According to r2SCAN meta-GGA, an O atom (bonded to 1 In and 2 Ga at 1.89 to 2.15 Å) in amorphous In-Ga oxide (In:Ga = 2:1) (defect-free, quenched sample 2) (remark: such values missed their lab check; a learned potential made the glass) has a ¹⁷O quadrupole coupling constant (C_Q) of 4.33 MHz and a η_Q of 0.54.

At the r2SCAN with semicore states level, the 96 O atoms in amorphous InGaZnO4 (cooled at 270 K/ps) (defect-free, quenched sample 7) (remark: such values missed their lab check; a learned potential made the glass) shows an overall mean magnitude of the ¹⁷O NMR quadrupolar coupling C_Q of 3.76 MHz, a ¹⁷O QCC C_Q (mean magnitude over the 46 oxygen atoms coordinated to 3 metal centers) of 4.95 MHz and a ¹⁷O QCC C_Q (mean magnitude over the 48 oxygen atoms coordinated to 4 metal centers) of 2.70 MHz.

According to HSE06 ΔSCF on r2SCAN+rVV10 geometries, an O atom (in C2F3O2; bonded to C; accepting an H bond from O) of the adsorbed product of the step OH* + CF3COOH → O2CCF3* + H2O on OH-terminated α-cristobalite SiO₂(101) bearing 4.9 single Si–OH groups per square nanometer (coverage 0.61 per nm²) (remark: its lab check passed, but had no case like this; the product may have lower forms) has a BE(O 1s) relative to E_vac of the surface prior to adsorption (single-line experimental calibration) of 538.66 eV and a XPS chemical shift of O 1s from the substrate component of 0.71 eV.

According to transition-state theory on rev-vdW-DF2//r2SCAN+rVV10, the reaction EtI → C2H4* + I* + H* (in which further bonds part too; EtI = iodoethane) on clean Ru(0001) surface (1.01 nm² cell, gas at 10 Pa) (remark: this method missed its lab check on sticking probabilities; a lower path may exist; a structure isn't fully relaxed; its electronic state is in doubt; other bonds change too) has a log10 of the net turnover frequency in s⁻¹ at 150 °C, neglecting competing reactions of 4.3, a log10 of the net turnover frequency in s⁻¹ at 250 °C, neglecting competing reactions of 4.3, a log10 of the net turnover frequency in s⁻¹ at 350 °C, neglecting competing reactions of 4.2 and a log10 of the net turnover frequency in s⁻¹ at 450 °C, neglecting competing reactions of 4.2.